Computed values

TaPd2 (Immm), -0.75% biaxial strain in the (100) plane | WC | electronic density of states near the Fermi level (within about 0.2 eV): 0.586 states/eV per atom | average Fermi velocity: 5.053 10⁵ m/s
HfZrSe2Te2 (C2/m), -2.4% (100) biaxial strain, out-of-plane dimension fixed | rVV10 | electronic density of states near the Fermi level (within about 0.2 eV): 0.207 states/eV per atom | ΔE vs. the undeformed cell: 10.93 meV/atom | ⟨σ∥⟩ (tension positive): -2.618 GPa
La2Y2Ge2O (I4/mmm), with the lattice vectors of La2Y2Sn2O | HISS (remark: doubtful: the average over energy may be far from the value at the Fermi level itself, and can even change the other way) | electronic density of states near the Fermi level (within about 0.2 eV): 0.843 states/eV per atom
WAl (Fd-3m) | vdW-DF2 | electronic density of states near the Fermi level (within about 0.2 eV): 0.315 states/eV per atom | average Fermi velocity: 4.471 10⁵ m/s
ScAuZn2 (Fm-3m) | optB86b-vdW | electronic density of states near the Fermi level (within about 0.2 eV): 0.307 states/eV per atom | average Fermi velocity: 6.501 10⁵ m/s
ZrGa2-type TiAl2, (100) biaxial strain, ε = -1% | r2SCAN | electronic density of states near the Fermi level (within about 0.2 eV): 0.408 states/eV per atom | ΔE vs. the undeformed cell: 2.388 meV/atom | ⟨σ∥⟩ (tension positive): -2.505 GPa
LaPd5P (P4/mmm) | HSE06 | electronic density of states near the Fermi level (within about 0.2 eV): 0.371 states/eV per atom | VRH shear modulus G: 27.62 GPa | aggregate Young's modulus Y (VRH): 77.57 GPa | c11: 182.9 GPa | c12: 138.6 GPa | c13: 92.68 GPa
GaAl3N3Bi (P3m1) | rVV10 | electronic density of states near the Fermi level (within about 0.2 eV): 0.169 states/eV per atom | c11: 234.2 GPa | c12: 82.42 GPa | c13: 16.84 GPa | c33: 88.15 GPa | c44: -10.80 GPa
Nb2V3Al (R-3m), (11-20) biaxial strain, ε = -2.4% | r2SCAN-L | electronic density of states near the Fermi level (within about 0.2 eV): 1.060 states/eV per atom
Y2NiZnSi2 (Pmm2) | HSE06 | electronic density of states near the Fermi level (within about 0.2 eV): 0.402 states/eV per atom
Ni2Ge (P63/mmc), +1% biaxial strain in the (0001) plane | HSE06 | electronic density of states near the Fermi level (within about 0.2 eV): 0.420 states/eV per atom | ΔE vs. the undeformed cell: 3.080 meV/atom | ⟨σ∥⟩ (tension positive): 4.030 GPa
Sc2SbSe (P4/mmm) | SCAN | electronic density of states near the Fermi level (within about 0.2 eV): 0.446 states/eV per atom | average Fermi velocity: 5.595 10⁵ m/s
Au2AgZn (P4mm) | vdW-DF2 | electronic density of states near the Fermi level (within about 0.2 eV): 0.307 states/eV per atom | average Fermi velocity: 10.78 10⁵ m/s
Ti4Ru3In (P4/mmm) | HSE12s | electronic density of states near the Fermi level (within about 0.2 eV): 0.339 states/eV per atom
2H-gold, uniaxial strain ε = +0.5% along [11-20] | HSE06 | electronic density of states near the Fermi level (within about 0.2 eV): 0.260 states/eV per atom | average Fermi velocity: 14.40 10⁵ m/s
Hf2Ni (I4/mcm) | LDA | electronic density of states near the Fermi level (within about 0.2 eV): 0.959 states/eV per atom
NiAu3 (P4/mmm), -4.5% (001) biaxial strain, out-of-plane dimension fixed | AM05 | electronic density of states near the Fermi level (within about 0.2 eV): 0.511 states/eV per atom | average Fermi velocity: 5.847 10⁵ m/s
HfZrSe3Te (P3m1) | rVV10 | electronic density of states near the Fermi level (within about 0.2 eV): 0.198 states/eV per atom
Pd2Au (C2/c) | BLYP | electronic density of states near the Fermi level (within about 0.2 eV): 1.840 states/eV per atom | ΔE relative to I4/mmm: 22.79 meV/atom
Sn2GeSi (Pmm2) | AM05 | electronic density of states near the Fermi level (within about 0.2 eV): 0.063 states/eV per atom | VRH shear modulus G: 32.19 GPa | aggregate Young's modulus Y (VRH): 80.65 GPa | isotropic Poisson ratio (VRH): 0.253 | Vickers hardness predicted by an empirical model: 4.861 GPa | aggregate compressional wave velocity VP: 4.400 km/s
HfIrCu (Cmcm), (010) biaxial strain, ε = +0.8% | r2SCAN | electronic density of states near the Fermi level (within about 0.2 eV): 0.567 states/eV per atom | ΔE vs. the undeformed cell: 1.711 meV/atom | ⟨σ∥⟩ (tension positive): 2.135 GPa
SnWS4 (P-6m2) | BEEF-vdW | electronic density of states near the Fermi level (within about 0.2 eV): 0.071 states/eV per atom
B1 scandium nitride, uniaxial strain ε = +1.5% along [111] | SOGGA | electronic density of states near the Fermi level (within about 0.2 eV): 0.034 states/eV per atom | ΔE vs. the undeformed cell: 3.024 meV/atom | axial stress under uniaxial loading (tensile positive): 6.052 GPa
La2Au3Cu (Pmm2) | r2SCAN+D3(BJ) | electronic density of states near the Fermi level (within about 0.2 eV): 0.672 states/eV per atom